crystal  space group  functional  bulk elastic modulus [GPa]
CsRbCa2HfNb2O10  P21  r2SCAN  64